Compound  Case  Theory  Remark  Quadrupole coupling C_Q of ¹⁷O [MHz]
amorphous Ga-Zn oxide (Ga:Zn = 2:1)  O atom (bonded to 2 Ga and 1 Zn at 1.82 to 2.08 Å), defect-free, quenched sample 3  HSE06 on r2SCAN geometries  such values missed their lab check; a learned potential made the glass  4.71